Calculated properties

MnH2P2O7 (#15) by r2SCAN+U → nearest neighbours (H–O) 1.01 Å, nearest neighbours (P–O) 1.48 Å, nearest neighbours (Mn–O) 2.07 Å
Sr2CuO2Cl (#166) by DFT-r2SCAN → nearest neighbours (Cu–O) 1.79 Å, nearest neighbours (Sr–O) 2.41 Å, nearest neighbours (Sr–Cl) 3.14 Å
Cu2CdGeTe2S2 (#42) by DFT-r2SCAN → nearest neighbours (Ge–S) 2.30 Å, nearest neighbours (Cu–S) 2.32 Å, nearest neighbours (Cu–Te) 2.57 Å, nearest neighbours (Cd–S) 2.62 Å
CaAu2SiTe4 (#23) by r2SCAN+rVV10 → nearest neighbours (Si–Te) 2.54 Å, nearest neighbours (Au–Te) 2.60 Å, nearest neighbours (Ca–Te) 3.15 Å
thallium tantalum tungsten oxide (TlTaWO6) (#46) by DFT-r2SCAN → nearest neighbours (W–O) 1.76 Å, nearest neighbours (Ta–O) 1.93 Å, nearest neighbours (Tl–O) 2.77 Å
Ba2B2O5 (P21/c) by DFT-r2SCAN → nearest neighbours (B–O) 1.35 Å, nearest neighbours (Ba–O) 2.60 Å
CsNa2BO3 (#59) by DFT-r2SCAN → nearest neighbours (B–O) 1.38 Å, nearest neighbours (Na–O) 2.35 Å, nearest neighbours (Cs–O) 2.95 Å
MnPS3 (#12) by r2SCAN+rVV10 → nearest neighbours (P–S) 2.03 Å, nearest neighbours (Mn–S) 2.60 Å